At the r²SCAN level, the Se–F complex (Se(Si)–F(i)) in Si (charge state +1) (remark: such values missed their lab check; one k-point can split like atoms by about 0.3 eV; the frozen core may make Si's shifts 10 to 20% too large) shows an initial-state ΔEB(Si 2p) w.r.t. perfect crystal (avg. of 3 atoms at r = 4.0 Å from defect center, higher-valued of 2 site types at this r) of 0.26 eV and an initial-state Si 2p BE shift vs. the perfect crystal (avg. of 3 atoms, 4.5 Å from defect center) of 0.27 eV. At the r²SCAN level, Cu in an interstitial position in low quartz (SiO2) (charge state +1) (remark: such values missed their lab check; the frozen core may make Si's shifts 10 to 20% too large) shows an initial-state ΔEB(Si 2p) w.r.t. perfect crystal (avg. of 2 atoms at r = 2.8 Å from defect center, lower-valued of 2 site types at this r) of 1.22 eV, an initial-state ΔEB(Si 2p) w.r.t. perfect crystal (avg. of 2 atoms at r = 2.8 Å from defect center, higher-valued of 2 site types at this r) of 1.29 eV, an initial-state ΔBE(Si 2p) vs. defect-free crystal (single atom at r = 3.3 Å from defect center) of 0.95 eV and an initial-state ΔBE(Si 2p) vs. defect-free crystal (single atom at r = 3.4 Å from defect center) of 0.90 eV.